DFT results

[r²SCAN] B3Al2As5 (#5): volume = 17.1 Å³/atom
[PBEsol] Pb3C2Ge (#20): volume = 22.9 Å³/atom